First-principles data

Formula & System & Functional & Rise of the TiO2 (at 92.36 fs) [Å] & Rise of the TiO2 (at 117.52 fs) [Å] \\
\hline
initially bare TiN(100), then modified (added O: 5.6 per nm²) & recoil ejection of TiO2 from the surface, kick along the outward normal to the group TiO2 as a whole with ligands that it shared with its neighbours, which has 2 Ti-N and 2 O-Ti bonds to the surface and whose Ti lies 1.04 Å below the highest atom, 0.71 nm² cell at 0 K, one trajectory after a recoil of 16.89 eV & r²SCAN molecular dynamics & 3.51 & 4.03 \\